Simulation summary

- CsAuSe$_3$ (110) (space group No. 15), 11.0 Å thick: HISS calculated smallest direct gap 2.684 eV
- Y$_2$VAsO$_8$ (space group No. 82): r²SCAN density 5.081 g/cm³, mean distance to the nearest neighbour 1.822 Å, lattice constant a 5.020 Å, lattice constant c 11.20 Å, mean distance from V to its 4 nearest neighbours 1.730 Å, mean distance from As to its 4 nearest neighbours 1.705 Å
- Nb6Ni7, (10-11) film, about 8 Å thick: PBEsol density of states within about 0.2 eV of the Fermi level 1.160 states/eV per atom
- RuCu$_5$ (100) (space group No. 12), 3.8 Å thick: HSE06 (remark: doubtful) work function 4.62 eV
- stannite copper cadmium germanium sulfide (100), 5.5 Å thick: PBEsol ionization potential 5.51 eV
- Mg$_6$In$_8$Ga (0001) (space group No. 148), 12.2 Å thick: r²SCAN (remark: doubtful) density of states within about 0.2 eV of the Fermi level 0.337 states/eV per atom
- Ag$_2$MnSnS$_4$ (space group No. 121): r²SCAN largest spin moment on one atom 4.348 μB
- InAlGa6Sb8 (space group Pm, #6), two dopants in close proximity: LDA (remark: doubtful: it includes the strain energy of another functional's geometry) interaction energy of the pair (negative for attraction) 0.002 eV